First-principles data

Q: What does SG4 give for a neutral Te vacancy in a sheet of TeSe2 (36-atom cell, Se-rich) (remark: doubtful: it includes the strain energy of another functional's geometry)?
A: The formation enthalpy is 3.59 eV.

Task: estimate the r2SCAN meta-GGA result for the Va_Si× defect in CaRuFeSi2 in I-4m2, #119 (relative to the pure elements, supercell of 25 atoms).
Answer: formation enthalpy 2.15 eV

Task: estimate the r²SCAN+rVV10 result for a neutral S-on-Se antisite (site 1 of 5) in In4Ga4S3Se5 in P3m1 (48-atom cell, from the pure elements) (remark: doubtful: it includes the strain energy of another functional's geometry).
Answer: formation enthalpy -0.31 eV

Q: What does r2SCAN meta-GGA give for a neutral Au-on-La antisite in La2Pd3AuSb4 in P-4m2 (30-atom cell, from the pure elements) (remark: doubtful: the cell's symmetry or starting geometry may have kept it from a lower structure)?
A: The formation enthalpy is 4.62 eV.

Task: estimate the HSE06 hybrid DFT result for the Sc_Al× defect (site 2 of 2) in Sc2InAl3N6 in P-3m1, #164 (relative to the pure elements, supercell of 48 atoms) (remark: doubtful: it includes the strain energy of another functional's geometry).
Answer: formation enthalpy -1.21 eV

Task: estimate the r2SCAN meta-GGA result for the In_Ga× defect (site 4 of 4) in ordered In0.125Ga0.875P in Amm2, #38 (relative to the pure elements, supercell of 32 atoms).
Answer: formation enthalpy 0.66 eV

Task: estimate the MACE-MPA-0 (machine-learned potential) result for the Va_In× defect in HfNbIn in I4mm, #107 (relative to the pure elements, supercell of 27 atoms).
Answer: formation enthalpy 2.63 eV

Task: estimate the DFT (PBEsol) result for the In_Na× defect in KNaIn2I4 in P2/m, #10 (relative to the pure elements, supercell of 32 atoms).
Answer: formation enthalpy 1.63 eV

Task: estimate the MS-PBEl result for the Va_Zr× defect in ZrNi6Al in P4/mmm, #123 (relative to the pure elements, supercell of 32 atoms) (remark: doubtful: it includes the strain energy of another functional's geometry).
Answer: formation enthalpy 4.25 eV

Q: What does HSE06 hybrid DFT give for a neutral Ag-on-Al antisite in Ag5Al in P4/mmm (24-atom cell, Ag-rich) (remark: doubtful: it includes the strain energy of another functional's geometry)?
A: The formation enthalpy is 0.05 eV.

Q: What does PET-MAD-S 1.6 (machine-learned potential) give for a neutral Ba interstitial in BaMg4Ge3 in P4/mmm (32-atom cell, from the pure elements)?
A: The formation enthalpy is 2.04 eV.

Task: estimate the r2SCAN meta-GGA result for the Va_Te× defect (site 1 of 2) in ScInTe2 in R3m, #160 (relative to the pure elements, supercell of 28 atoms).
Answer: formation enthalpy 3.05 eV

Task: estimate the MS1 result for the In_Sb× defect (site 3 of 7) in InGa6Sb7 in R3m, #160 (relative to the pure elements, supercell of 42 atoms) (remark: doubtful: it includes the strain energy of another functional's geometry).
Answer: formation enthalpy 1.20 eV

Task: estimate the N12 result for the Va_Sr× defect in SrFe2P4 in I4/mmm, #139 (relative to the pure elements, supercell of 28 atoms) (remark: doubtful: it includes the strain energy of another functional's geometry).
Answer: formation enthalpy 3.22 eV

Task: estimate the HSE06 hybrid DFT result for a neutral Sr vacancy in Sr3Ga3Ge2TaO14 in P321 (46-atom cell, from the pure elements) (remark: doubtful: it includes the strain energy of another functional's geometry).
Answer: formation enthalpy 11.37 eV

Task: estimate the r2SCAN meta-GGA result for a neutral S interstitial in FrCu3S2 in P-3m1 (36-atom cell, from the pure elements).
Answer: formation enthalpy 0.66 eV

Q: What does r²SCAN+rVV10 give for the Va_Se× defect in Ba2TaS2Se2 in I4/mmm, #139 (relative to the pure elements, supercell of 35 atoms)?
A: The formation enthalpy is 3.58 eV.

Task: estimate the r²SCAN+SOC result for the Si_Cu× defect in ZrTiCu2Si4 in P4mm, #99 (relative to the pure elements, supercell of 32 atoms) (remark: doubtful: it includes the strain energy of another functional's geometry).
Answer: formation enthalpy 0.06 eV

Task: estimate the r²SCAN+D3(BJ) result for the Va_La× defect (site 2 of 3) in La3YO6 in P-6m2, #187 (relative to the pure elements, supercell of 30 atoms) (remark: doubtful: it includes the strain energy of another functional's geometry).
Answer: formation enthalpy 10.76 eV

Task: estimate the SG4 result for a neutral La-on-Os antisite in LaOs2B2 in Fddd (30-atom cell, from the pure elements) (remark: doubtful: it includes the strain energy of another functional's geometry).
Answer: formation enthalpy 1.43 eV

Task: estimate the r2SCAN meta-GGA result for a neutral Ge vacancy (site 2 of 6) in Ge11Si in P1 (36-atom cell, Ge-rich) (remark: doubtful).
Answer: formation enthalpy 3.10 eV

Q: What does DFT-LDA give for the Hf_Ni× defect in Hf4NiSi in P4/mcc, #124 (relative to the pure elements, supercell of 24 atoms) (remark: doubtful: it includes the strain energy of another functional's geometry)?
A: The formation enthalpy is 1.67 eV.

Task: estimate the HSE06 hybrid DFT result for the Va_Al× defect in Ca2Rh4AlSi3 in P-4m2, #115 (relative to the pure elements, supercell of 40 atoms) (remark: doubtful: it includes the strain energy of another functional's geometry).
Answer: formation enthalpy 1.55 eV

Task: estimate the PET-OMat-S (machine-learned potential) result for the Y_Sn× defect in Y6CoSn2 in P31m, #157 (relative to the pure elements, supercell of 27 atoms) (remark: doubtful: it relaxed to a cell whose proportions differ from the given one's by over 8%).
Answer: formation enthalpy 2.05 eV